NaCrF4 (P21/c) by r2SCAN+U -> theoretical bandgap 3.54 eV
orthorhombic Sc5Bi3 (Pnma, No. 62) by DFT (r2SCAN) -> atomic volume 24.7 Å³ per atom